4H-carborundum, complex of an As substitutional on Si and an O substitutional on C, 4H polytype, charge +2, spin 1/2, on the hexagonal site of C and the quasi-cubic site of Si, about Cs symmetry, nucleus: O with 3 Si at 1.84 to 1.85 Å, part of the defect, 2.56 Å from the atom with the most spin by r2SCAN on HSE06 geometries → ¹⁷O C_Q 5.97 MHz, spin-up minus spin-down electron count in the atom's Voronoi cell 0.111 electrons
H interstitial near the amorphous Al2O3/amorphous InGa3Zn2O8 interface, z = 0.6 Å into a-InGa3Zn2O8 (z = 0 at interface 1), nearest bonded atoms 1 O at q = +1 and 1 Zn at q = -1 by HSE06 (remark: one site in one model; its depth differs with its charge; this method missed its lab check) → spacing of the (q/q−1) and (q+1/q) charge transition levels, U_eff = ε(q/q−1) − ε(q+1/q), at q = 0 -4.03 eV
SiO2(101) (α-cristobalite, 4.9 single silanols/nm²), band of the bend of OH bonded to Si (mixed with the motion of the slab's own bonds; the higher in wavenumber of 2 such; one mode per cell) at the reacting site before the step O-H* + Si(nPr)Cl3 → O-SiCl3* + C3H8, cell area 1.6 nm² by PBEsol (remark: not checked against measurements) → out-of-plane IR intensity per cell 13 km/mol
gas-phase reaction ReCp(C2H4)(CO)2 → ReCp(CO)2 + C2H4 by a collision-limit estimate on ωB97M(2)//PBE0-D3(BJ) (remark: not checked against measurements) → upper-limit estimate of log10(k_∞ / s⁻¹) at T = 200 °C -6.7, upper-limit estimate of log10(k_∞ / s⁻¹) at T = 300 °C -2.3, upper-limit estimate of log10(k_∞ / s⁻¹) at T = 400 °C 0.7
Ir substituted at the Pd position in non-crystalline Pd78Cu6Si16, site average by r2SCAN (remark: a learned potential made the glass) → net Bader charge of Ir -0.74 e, volume enclosed by the zero-flux surfaces around Ir 18.4 Å3, atomic magnetic moment of Ir 0.0 μB, nearest-neighbor distance of Ir 2.34 Å
CHCHCCH* → CHCHCC* + H* on Ru(10-15) by r2SCAN+rVV10//rev-vdW-DF2 (remark: not checked against measurements) → ΔE_rxn (species adsorbed separately) -0.32 eV
Si(110)/SiO2 interface, Si dangling bond (backed by three Si, a centre of the Pb family) near the interface, 0.8 Å into the Si from interface 2, total charge 0, reaction: Si• + H2 → Si-H + H by LC-ωPBE (remark: one path at one site in one model; the released atom ends up bonded, not free; the same calculation in HSE06 missed its lab check) → activation energy of the forward reaction 1.27 eV, E_a,rev 0.51 eV, energy of reaction (final minus initial state) 0.76 eV
splitting of SiCl2(CH3)2* into co-products SiCl2CH3* and CH3* on the (111) face of iridium by harmonic transition-state theory on optB88-vdW//rev-vdW-DF2 (remark: the same calculation in rev-vdW-DF2 missed its lab check on barriers; a lower path, on which other bonds change too, may exist; further bonds break past the saddle) → log10 k_fwd (s⁻¹) at 200 °C -0.9, log10 k_fwd (s⁻¹) at 300 °C 1.3, log10 k_fwd (s⁻¹) at 400 °C 2.8, log10 of the reverse rate constant in s⁻¹ at 300 °C, per site at unit coverages -7.4, log10 of the reactive uptake coefficient per gas-surface collision at T = 300 °C -9.5
NH3-induced splitting of the Si–N bond in a water-solvated silicon nitride cluster (SiF3-NHSiH3), 3 extra explicit H2O, [etchant] = 1 M, associative pathway by ωB97M-V/SMD//B3LYP-D4 (remark: this method missed its lab check) → ΔG‡ of TS4 (Si–N bond scission) measured from the separated reactants at 25 °C -7.6 kJ/mol, relative free energy of the product complex (PC) at 25 °C, with the sum of the isolated reactants set to zero -31.7 kJ/mol
e + IrHCl → H + IrCl+ + 2e (dissociative ionization, gas phase) by CCSD(T)//ωB97X-D3(BJ) (remark: not checked against measurements) → 0 K thermochemical limit for the reaction 11.95 eV
HfZrO4 in P21, N on O's site, an ordered alloy, on the 2a site with 2 Zr + 1 Hf + 1 O neighbours at a mean 2.21 Å by r2SCAN with HSE06 band edges (remark: a charge may not be stable; the host's gap may be too narrow; this method missed its lab check) → transition level ε(3+/2+) measured from the VBM 1.44 eV, transition level ε(3+/2+) measured down from the CBM 4.27 eV, transition level ε(2+/+) measured from the VBM 1.61 eV, transition level ε(2+/+) measured down from the CBM 4.09 eV, transition level ε(+/0) measured from the VBM 1.66 eV, transition level ε(+/0) measured down from the CBM 4.04 eV
gaseous SOF, name: fluorooxosulfur by binary-encounter-Bethe (BEB) theory on Hartree-Fock orbitals with an ωB97M-V threshold (remark: not checked against measurements) → maximum total electron-impact ionization cross section 4.88 Å², electron kinetic energy at the ionisation cross-section peak (E_peak) 98 eV